* IrCo5Al6 [Cmmm]: PET-OMat-S (machine-learned potential) (remark: without LO-TO splitting) top zone-centre optical mode 411 cm⁻¹
* CrNi6Sn [P4/mmm], Ti substituting for Cr, 1 in 4: r²SCAN+rVV10 near-Fermi-level density of states (DOS, window half-width ≈ 0.4 eV) 0.930 states/eV per atom, spin polarisation in the vicinity of the Fermi level 32.33 %, total spin magnetic moment of the cell 6.719 μ_B, maximum site-projected spin moment 2.472 μ_B
* intermetallic La₄YAu₅ [P4/mmm, no. 123]: SevenNet-0 (machine-learned potential) lowest optical phonon frequency at Γ (imaginary shown as negative) 16.98 cm⁻¹
* NiSiP₂ [P3m1, no. 156], (112̄0) facet, 6.9 Å thick layer: TASK theoretical bandgap energy 0.00 eV
* intermetallic Ag₅Al₂ [I4/mmm, no. 139], (110) facet, 10.8 Å thick layer: PBEsol WF 4.51 eV
* KBiTe2 [R-3m], (10-10) surface, 7.8 Å film: HISS electron affinity 4.23 eV
* Nb₂GaC MAX phase, zinc-on-gallium substitution (Zn_{Ga}), sublattice concentration 1/8: TM (remark: doubtful: it includes the strain energy of another functional's geometry) substitution energy E_sub 0.76 eV
* intermetallic PdNiZn₅ [P4/mmm, no. 123], gold-on-zinc substitution (Au_{Zn}) (14-fold site), sublattice concentration 1/20: HSE12s near-Fermi-level density of states (DOS, window half-width ≈ 0.4 eV) 0.288 states/eV per atom